Pt2AgGa intermetallic in P4/mmm; HISS; density of states within about 0.4 eV of the Fermi level: 0.197 states/eV per atom
ZrCoC in P-62m, neutral Co vacancy, 27-atom cell; HSE06; density of states within about 0.4 eV of the Fermi level: 0.173 states/eV per atom; spin polarisation near the Fermi level: 17.85 %; net spin moment of the cell: 10.07 μB; largest spin moment on one atom: 1.606 μB
Ca2Ag4Al5 in Fmmm; PBEsol; density of states within about 0.4 eV of the Fermi level: 0.315 states/eV per atom
Si7C in Pm; M11-L; density of states within about 0.4 eV of the Fermi level: 0.044 states/eV per atom
In2Ga2N3As in Cm; r2SCAN+SOC; density of states within about 0.4 eV of the Fermi level: 0.101 states/eV per atom
Zr5Al4 in P63/mcm, In substituting for Al (13-fold site), 1 in 16; LDA; density of states within about 0.4 eV of the Fermi level: 0.913 states/eV per atom
ScPt2Zn in P63/mmc, neutral Sc interstitial, 32-atom cell; r2SCAN; density of states within about 0.4 eV of the Fermi level: 0.381 states/eV per atom
Hf6N2O in P-31m, Se-for-N substitution, site fraction 1/6; rev-vdW-DF2; density of states within about 0.4 eV of the Fermi level: 0.612 states/eV per atom
Rh2PtSn intermetallic in P4/mmm, neutral Rh-on-Sn antisite, 32-atom host supercell; r2SCAN; density of states within about 0.4 eV of the Fermi level: 0.896 states/eV per atom
zirconium molybdenum silicide Zr3MoSi2 in Pmc2_1, neutral vacancy on the Zr sublattice (site 3 of 3), 24-atom host supercell; PBEsol; density of states within about 0.4 eV of the Fermi level: 0.775 states/eV per atom
Mg5GaSn intermetallic in P4/mmm, In-for-Ga substitution, site fraction 1/8; SG4 (remark: doubtful); density of states within about 0.4 eV of the Fermi level: 0.292 states/eV per atom
MgWRh2 intermetallic in P4/mmm; r2SCAN; density of states within about 0.4 eV of the Fermi level: 0.571 states/eV per atom
Rb2LiVBr6 in P-3m1, neutral Rb vacancy, 30-atom cell; LDA; density of states within about 0.4 eV of the Fermi level: 0.414 states/eV per atom; spin polarisation near the Fermi level: 99.96 %; net spin moment of the cell: 5 μB; largest spin moment on one atom: 1.749 μB
Zr3IrCoNiAl3 in P3, neutral Ir-on-Zr antisite, 27-atom host supercell; LDA; density of states within about 0.4 eV of the Fermi level: 0.601 states/eV per atom
Sc4GeAsTe2 in P2/m, Sn-for-As substitution, site fraction 1/4; LDA; density of states within about 0.4 eV of the Fermi level: 0.336 states/eV per atom
MgY4Rh5 in P4/mmm, Ti substituting for Y (14-fold site), 1 in 16; r2SCAN; density of states within about 0.4 eV of the Fermi level: 0.420 states/eV per atom
scandium zirconium phosphide ScZrP2 in R-3m, Ta-for-Zr substitution, site fraction 1/7; HSE06; density of states within about 0.4 eV of the Fermi level: 0.310 states/eV per atom
La2Ni2Ga in P4/mbm, Co substituting for Ni, 1 in 12; r2SCAN; density of states within about 0.4 eV of the Fermi level: 0.702 states/eV per atom
NiSi2 in Fm-3m, Cd substituting for Si, 1 in 32; HSE06 (remark: doubtful); density of states within about 0.4 eV of the Fermi level: 0.235 states/eV per atom
Sn3InGe11C3 in P1, distant pair; HSE06; density of states within about 0.4 eV of the Fermi level: 0.096 states/eV per atom
SnGeSi in P-3m1; r2SCAN; density of states within about 0.4 eV of the Fermi level: 0.204 states/eV per atom
2H-NbS2, Y-for-Nb substitution, site fraction 1/8; rVV10; density of states within about 0.4 eV of the Fermi level: 0.626 states/eV per atom
HfTaSSe3 in P3m1, I-for-S substitution, site fraction 1/4; optB88-vdW (remark: doubtful: the average over energy may be far from the value at the Fermi level itself, and can even change the other way); density of states within about 0.4 eV of the Fermi level: 0.317 states/eV per atom
La4Ni3CO7 in Cmme, pair in the close arrangement; r2SCAN; density of states within about 0.4 eV of the Fermi level: 0.155 states/eV per atom; spin polarisation near the Fermi level: -23.79 %; net spin moment of the cell: 7.635 μB; largest spin moment on one atom: 0.917 μB; interaction energy of the pair (negative for attraction): -0.096 eV